Relaxed structures from a DFT study of these cases:
- an S vacancy with added H near the interface of amorphous SiO2 on monolayer MoS2
- an S vacancy near the interface of amorphous SiO2 on monolayer MoS2

They can include metastable forms and reference structures, such as a clean host or a free molecule. Learned potentials proposed many of the starting structures, and made any amorphous part.

A periodic cell (H9Mo16O86S31Si41, charge -2, net moment 1 μB), relaxed in HSE06+D3(BJ):
183
Lattice="12.6898 0 0 0 10.9897 0 0 0 22.2049" pbc="T T T"
S 2.232 2.641 1.431
S 5.451 2.657 1.504
S 11.737 2.673 1.519
S 0.607 5.425 1.505
S 3.817 5.363 1.52
S 3.828 10.84 1.5
S 0.657 10.874 1.528
S 8.592 2.655 1.559
S 6.992 5.392 1.557
S 10.147 5.415 1.56
S 2.237 8.12 1.574
S 5.409 8.123 1.553
S 11.746 8.147 1.573
S 8.579 8.15 1.582
S 7.002 10.888 1.556
S 10.182 10.898 1.57
Mo 3.835 1.713 2.961
Mo 0.673 1.766 3.003
Mo 2.143 4.447 2.989
Mo 6.995 1.734 3.08
Mo 10.186 1.75 3.088
Mo 5.408 4.45 3.069
Mo 8.574 4.487 3.098
Mo 11.743 4.514 3.071
Mo 0.642 7.209 3.092
Mo 3.817 7.19 3.072
Mo 6.989 7.217 3.099
Mo 10.163 7.234 3.109
Mo 2.255 9.974 3.072
Mo 5.4 9.969 3.075
Mo 8.582 9.985 3.101
Mo 11.774 9.982 3.095
H 2.441 2.567 3.908
S 5.343 2.622 4.587
S 8.584 2.65 4.628
S 11.838 2.682 4.59
S 0.654 5.338 4.63
S 3.746 5.306 4.566
S 6.97 5.38 4.627
S 10.162 5.398 4.627
S 2.246 8.13 4.608
S 5.385 8.126 4.611
S 8.567 8.147 4.634
S 11.768 8.142 4.639
S 6.978 10.898 4.617
S 10.187 10.904 4.617
S 0.699 10.96 4.596
S 3.801 10.954 4.582
H 10.946 1.095 6.452
H 4.88 8.957 6.623
H 11.554 6.591 6.853
O 11.031 1.288 7.39
O 4.6 9.412 7.428
H 10.199 8.213 7.633
O 10.983 3.993 7.685
O 11.081 6.659 7.689
O 9.652 9.013 7.666
O 0.636 2.735 7.861
Si 11.694 2.587 8.03
O 7.194 9.857 7.979
Si 5.657 10.09 8.415
O 5.285 0.666 8.617
Si 10.88 5.324 8.589
Si 8.426 9.077 8.683
O 3.13 2.197 8.809
Si 1.572 2.378 9.138
O 7.968 7.604 9.196
O 9.408 5.404 9.256
Si 4.578 1.833 9.448
O 5.552 3.112 9.459
O 6.693 5.371 9.509
O 11.474 2.336 9.647
O 0.981 0.97 9.749
O 12.052 5.254 9.708
Si 8.078 6.141 9.814
O 5.554 9.411 9.882
O 8.804 9.882 10.036
O 1.353 3.538 10.274
Si 5.597 4.486 10.288
O 4.115 5.111 10.28
Si 12.197 1.124 10.431
O 1.733 6.113 10.426
O 11.254 10.806 10.423
Si 0.636 4.941 10.632
O 3.839 7.621 10.729
O 4.397 1.5 11.026
Si 3.214 6.194 11.047
Si 9.735 10.74 10.983
O 9.146 1.269 11.105
Si 4.606 8.964 11.074
O 8.157 6.076 11.438
O 3.478 10.087 11.363
O 5.925 4.356 11.881
O 12.508 1.504 11.981
O 10.607 6.002 11.988
Si 3.778 0.497 12.113
O 9.212 3.681 12.201
O 0.239 5.034 12.224
O 7.053 2.158 12.44
Si 8.673 2.163 12.363
Si 9.205 5.303 12.374
O 5.552 8.793 12.384
O 0.794 10.09 12.507
O 9.728 10.104 12.485
O 2.417 1.143 12.684
O 3.16 5.956 12.662
O 12.565 7.639 12.736
Si 0.881 0.685 12.868
Si 11.945 6.154 12.867
Si 6.142 3.321 13.088
O 4.844 0.143 13.285
Si 0.743 8.786 13.45
Si 5.835 9.879 13.553
O 7.358 10.374 13.582
O 9.157 1.348 13.696
O 4.751 2.819 13.747
O 2.245 8.21 13.687
Si 8.924 10.719 13.756
O 8.962 5.615 13.931
Si 2.839 6.742 14.036
O 6.973 3.938 14.345
O 0.454 0.897 14.401
O 11.502 5.996 14.421
O 4.223 6.87 14.875
O 0.125 9.297 14.87
O 1.708 6.014 14.962
O 5.519 9.186 14.962
Si 10.011 6.068 15.066
O 9.479 10.099 15.121
Si 4.179 2.888 15.265
O 2.902 3.836 15.269
O 9.458 7.51 15.522
Si 0.383 10.75 15.548
O 3.753 1.436 15.805
Si 4.871 7.996 15.833
Si 6.871 3.734 15.95
Si 1.919 4.833 16.054
Si 9.328 8.948 16.241
O 5.298 3.524 16.251
O 10.041 5.043 16.31
O 1.803 10.721 16.297
O 7.667 2.401 16.433
O 0.616 3.973 16.527
O 11.942 0.227 16.551
O 3.704 8.643 16.741
O 7.498 4.968 16.793
O 6.022 7.433 16.833
Si 2.787 0.829 16.947
O 7.911 9.181 17.005
O 10.569 8.998 17.248
O 2.577 5.428 17.412
O 9.746 1.177 17.468
Si 8.968 4.949 17.521
O 1.939 1.997 17.656
Si 8.496 2.116 17.807
Si 11.27 0.87 17.857
Si 0.723 3.045 17.882
Si 6.752 8.449 17.9
O 3.674 0.033 18.022
O 12.063 2.235 18.221
Si 3.903 9.425 18.152
O 9.061 3.553 18.322
O 9.289 6.162 18.496
O 5.491 9.286 18.519
O 0.039 8.587 18.682
Si 11.209 9.146 18.725
O 7.619 1.354 18.919
Si 2.193 5.271 18.997
O 11.295 10.748 19.037
O 1.12 4.041 19.086
O 2.771 8.835 19.132
O 7.527 7.865 19.177
H 6.986 1.814 19.468
O 1.484 6.601 19.54
Si 8.966 7.259 19.642
Si 1.335 8.208 19.605
O 10.174 8.358 19.691
O 3.562 4.951 19.783
H 3.587 5.002 20.742
O 8.824 6.504 21.035
O 0.943 8.761 21.047
H 1.488 8.59 21.829
H 8.784 7.007 21.859

A periodic cell (H9Mo16O86S31Si41, charge -3), relaxed in HSE06+D3(BJ):
183
Lattice="12.6898 0 0 0 10.9897 0 0 0 22.2049" pbc="T T T"
S 2.165 2.622 1.412
S 5.414 2.651 1.48
S 11.711 2.65 1.54
S 3.747 5.331 1.508
S 0.523 5.41 1.493
S 6.944 5.396 1.538
S 5.326 8.123 1.54
S 0.561 10.804 1.504
S 3.721 10.875 1.516
S 8.539 2.645 1.555
S 10.089 5.396 1.559
S 2.154 8.085 1.551
S 8.509 8.141 1.572
S 11.664 8.124 1.573
S 6.921 10.884 1.552
S 10.107 10.884 1.567
Mo 0.663 1.621 2.978
Mo 3.799 1.818 2.959
Mo 2.047 4.429 2.97
Mo 5.378 4.434 3.047
Mo 6.933 1.733 3.078
Mo 10.127 1.735 3.079
Mo 8.512 4.482 3.092
Mo 11.69 4.514 3.073
Mo 0.569 7.182 3.086
Mo 3.741 7.167 3.051
Mo 6.917 7.218 3.086
Mo 10.085 7.215 3.107
Mo 2.125 9.926 3.058
Mo 5.31 9.972 3.058
Mo 8.504 9.976 3.094
Mo 11.693 9.954 3.099
H 2.187 2.598 3.86
S 3.683 5.266 4.534
S 3.696 10.984 4.533
S 5.299 2.647 4.61
S 8.532 2.645 4.622
S 11.825 2.627 4.55
S 0.592 5.327 4.636
S 6.909 5.384 4.615
S 10.097 5.38 4.628
S 2.177 8.094 4.597
S 5.295 8.124 4.59
S 8.489 8.14 4.628
S 11.691 8.111 4.638
S 0.627 10.896 4.629
S 6.889 10.888 4.605
S 10.107 10.897 4.613
H 10.958 1.089 6.43
H 4.855 9.048 6.545
H 11.449 6.579 6.764
O 11.047 1.274 7.373
O 4.629 9.403 7.418
H 10.227 8.229 7.615
O 10.994 3.986 7.674
O 11.088 6.657 7.658
O 9.706 9.042 7.71
O 0.655 2.732 7.842
Si 11.71 2.578 7.992
O 7.228 9.878 7.991
Si 5.679 10.095 8.39
O 5.313 0.672 8.616
Si 10.89 5.327 8.556
Si 8.454 9.089 8.687
O 3.153 2.21 8.81
Si 1.59 2.384 9.116
O 9.423 5.401 9.248
O 7.988 7.612 9.187
Si 4.6 1.837 9.441
O 5.576 3.116 9.479
O 6.701 5.382 9.518
O 11.497 2.332 9.622
O 1.009 0.975 9.741
O 12.06 5.273 9.688
Si 8.095 6.147 9.797
O 5.556 9.41 9.858
O 8.814 9.879 10.061
O 1.363 3.549 10.252
Si 5.616 4.491 10.303
O 4.129 5.103 10.314
Si 12.22 1.129 10.409
O 1.75 6.121 10.423
O 11.277 10.809 10.419
Si 0.644 4.951 10.604
O 3.862 7.616 10.754
O 4.416 1.496 11.021
Si 9.761 10.746 10.983
O 9.174 1.277 11.108
Si 3.223 6.194 11.061
Si 4.63 8.967 11.062
O 8.174 6.09 11.426
O 3.497 10.082 11.371
O 5.955 4.364 11.899
O 12.531 1.508 11.964
O 10.621 6.024 11.976
Si 3.799 0.497 12.108
O 9.232 3.696 12.198
O 0.247 5.04 12.202
O 7.079 2.164 12.441
Si 8.699 2.176 12.359
Si 9.221 5.32 12.36
O 5.594 8.809 12.366
O 0.817 10.095 12.507
O 9.766 10.122 12.494
O 2.439 1.145 12.682
O 3.147 5.961 12.677
O 12.589 7.647 12.733
Si 11.963 6.163 12.849
Si 0.901 0.693 12.857
Si 6.17 3.323 13.101
O 4.868 0.149 13.281
Si 0.757 8.797 13.457
Si 5.868 9.89 13.539
O 7.388 10.395 13.575
O 9.185 1.368 13.697
O 2.253 8.219 13.717
O 4.776 2.824 13.758
Si 8.954 10.739 13.758
O 8.976 5.637 13.917
Si 2.853 6.749 14.056
O 0.47 0.912 14.388
O 7.009 3.917 14.364
O 11.521 6.003 14.403
O 4.256 6.878 14.864
O 5.561 9.186 14.945
O 0.12 9.319 14.867
O 1.743 6.027 15.009
Si 10.03 6.087 15.05
O 9.499 10.124 15.129
Si 4.204 2.883 15.278
O 2.942 3.853 15.296
O 9.488 7.534 15.503
Si 0.377 10.775 15.543
O 3.752 1.431 15.797
Si 4.908 8.003 15.822
Si 6.906 3.71 15.971
Si 1.962 4.841 16.098
Si 9.357 8.963 16.241
O 5.334 3.493 16.265
O 10.062 5.065 16.293
O 1.789 10.736 16.308
O 11.924 0.271 16.526
O 7.717 2.385 16.454
O 0.653 3.983 16.556
O 3.738 8.653 16.721
O 7.528 4.951 16.806
O 6.058 7.437 16.823
Si 2.797 0.828 16.953
O 7.939 9.188 17.003
O 10.602 9.011 17.242
Si 9.006 4.964 17.518
O 2.623 5.418 17.459
O 9.75 1.161 17.578
O 1.967 2 17.67
Si 11.299 0.872 17.879
Si 8.517 2.147 17.853
Si 0.754 3.05 17.91
Si 6.78 8.451 17.899
O 3.686 0.023 18.013
Si 3.925 9.419 18.146
O 12.091 2.239 18.233
O 9.148 3.573 18.315
O 9.317 6.192 18.474
O 5.516 9.285 18.507
O 0.074 8.553 18.655
Si 11.255 9.134 18.721
O 7.473 1.55 18.918
O 11.375 10.733 19.035
O 1.151 4.034 19.119
Si 2.23 5.262 19.051
O 2.796 8.809 19.11
O 7.557 7.878 19.176
O 1.505 6.591 19.567
Si 8.995 7.267 19.647
Si 1.36 8.198 19.611
O 10.203 8.367 19.682
O 3.588 4.949 19.844
H 7.633 1.586 19.861
H 3.615 4.975 20.807
O 8.855 6.492 21.019
O 0.955 8.794 21.024
H 1.437 8.596 21.847
H 8.795 6.951 21.87

A periodic cell (H8Mo16O86S32Si41), relaxed in r2SCAN+rVV10:
183
Lattice="12.6898 0 0 0 10.9897 0 0 0 22.2049" pbc="T T T"
S 2.421 2.69 1.538
S 5.596 2.686 1.54
S 8.766 2.682 1.536
S 11.94 2.684 1.531
S 0.839 5.439 1.54
S 4.008 5.428 1.546
S 7.176 5.421 1.543
S 10.352 5.429 1.542
S 5.594 8.176 1.546
S 0.833 10.926 1.545
S 4.005 10.927 1.541
S 7.174 10.927 1.539
S 10.353 10.922 1.535
S 2.43 8.179 1.573
S 8.767 8.178 1.556
S 11.932 8.174 1.552
Mo 0.837 1.77 3.093
Mo 4.008 1.772 3.092
Mo 7.182 1.767 3.096
Mo 10.354 1.766 3.091
Mo 2.42 4.516 3.103
Mo 5.596 4.511 3.103
Mo 8.767 4.51 3.097
Mo 11.94 4.519 3.088
Mo 0.832 7.262 3.108
Mo 4.013 7.257 3.107
Mo 7.181 7.252 3.098
Mo 10.353 7.257 3.107
Mo 2.421 10.02 3.108
Mo 5.592 10.014 3.1
Mo 8.762 10.012 3.093
Mo 11.936 10.01 3.101
S 11.942 2.695 4.63
S 5.603 8.173 4.649
S 10.341 10.922 4.64
S 2.421 2.682 4.654
S 5.595 2.679 4.657
S 8.771 2.678 4.655
S 0.829 5.428 4.661
S 4.008 5.425 4.661
S 7.184 5.424 4.66
S 10.351 5.422 4.651
S 2.423 8.182 4.663
S 8.76 8.176 4.654
S 11.935 8.179 4.665
S 0.829 10.935 4.661
S 4.007 10.943 4.652
S 7.179 10.929 4.656
H 4.787 8.661 6.965
O 11.098 1.365 7.133
H 11.827 6.74 7.247
O 4.582 9.505 7.379
H 10.767 0.549 7.523
O 10.963 3.972 7.649
H 10.217 8.351 7.675
O 9.685 9.164 7.719
O 11.014 6.656 7.756
O 0.616 2.735 7.887
Si 11.675 2.572 8.034
O 7.179 9.86 7.974
Si 5.643 10.094 8.448
O 5.263 0.66 8.642
Si 10.825 5.274 8.615
Si 8.408 9.093 8.71
O 3.089 2.156 8.818
O 8.013 7.57 9.083
Si 1.538 2.346 9.178
O 9.33 5.315 9.214
O 5.503 3.137 9.396
Si 4.551 1.843 9.466
O 6.614 5.418 9.453
O 11.387 2.269 9.619
O 0.914 0.931 9.744
O 11.997 5.157 9.721
Si 8.032 6.123 9.772
O 5.552 9.336 9.87
O 8.724 9.84 10.103
Si 5.532 4.512 10.241
O 4.045 5.131 10.216
O 1.311 3.485 10.328
Si 12.134 1.083 10.443
O 1.65 6.081 10.409
O 11.184 10.764 10.385
Si 0.582 4.893 10.673
O 3.718 7.649 10.657
Si 3.142 6.202 11.01
Si 9.687 10.714 11.025
O 9.108 1.248 11.106
O 4.397 1.551 11.05
Si 4.535 8.955 11.051
O 3.457 10.141 11.275
O 8.111 6.086 11.39
O 5.865 4.367 11.827
O 12.427 1.485 11.985
O 10.56 5.987 11.968
Si 3.741 0.518 12.102
O 9.136 3.675 12.161
Si 8.597 2.157 12.348
O 0.183 5.003 12.256
Si 9.144 5.299 12.347
O 6.972 2.143 12.375
O 5.437 8.75 12.385
O 0.736 10.089 12.479
O 9.72 10.105 12.531
O 2.359 1.159 12.631
O 3.129 5.971 12.623
O 12.53 7.62 12.716
Si 0.834 0.679 12.863
Si 11.886 6.145 12.878
Si 6.056 3.307 13.026
O 4.774 0.115 13.288
Si 0.694 8.782 13.43
Si 5.769 9.845 13.544
O 7.297 10.339 13.515
O 9.056 1.352 13.699
O 4.652 2.801 13.665
O 2.216 8.239 13.65
Si 8.849 10.718 13.77
O 8.876 5.612 13.898
Si 2.783 6.755 14
O 6.881 3.92 14.289
O 0.448 0.887 14.407
O 11.415 6.008 14.425
O 1.603 6.031 14.872
O 4.145 6.855 14.883
O 0.061 9.285 14.851
O 5.496 9.154 14.966
Si 9.912 6.058 15.054
Si 4.059 2.872 15.181
O 2.797 3.845 15.173
O 9.369 10.109 15.153
O 9.34 7.496 15.515
Si 0.295 10.737 15.549
O 3.593 1.419 15.703
Si 4.806 7.981 15.838
Si 6.761 3.706 15.894
Si 1.806 4.837 15.958
O 5.183 3.479 16.186
Si 9.244 8.93 16.249
O 9.934 5.013 16.284
O 7.56 2.366 16.369
O 0.508 3.973 16.447
O 1.673 10.699 16.384
O 11.8 0.229 16.489
O 7.379 4.94 16.748
O 3.64 8.669 16.728
Si 2.689 0.847 16.916
O 5.935 7.418 16.871
O 7.85 9.162 17.059
O 10.52 8.959 17.223
O 2.468 5.454 17.31
O 9.627 1.144 17.511
Si 8.847 4.914 17.484
O 1.87 2.041 17.626
Si 11.172 0.863 17.826
Si 8.354 2.084 17.767
Si 0.62 3.064 17.815
Si 6.672 8.435 17.93
O 3.648 0.092 17.972
Si 3.846 9.477 18.122
O 11.974 2.233 18.175
O 8.933 3.519 18.291
O 9.167 6.142 18.457
O 5.427 9.319 18.529
H 6.456 1.333 18.723
O 12.657 8.553 18.702
Si 11.138 9.13 18.703
O 7.406 1.366 18.857
Si 2.126 5.272 18.896
O 1.001 4.089 19.013
O 11.245 10.733 19.009
O 2.705 8.919 19.125
O 7.423 7.841 19.229
O 1.516 6.618 19.53
O 3.515 4.867 19.62
Si 8.887 7.233 19.611
Si 1.299 8.219 19.575
O 10.091 8.345 19.674
H 3.581 4.938 20.575
O 8.809 6.468 21.024
O 0.926 8.738 21.059
H 1.615 8.697 21.733
H 8.912 7.011 21.814
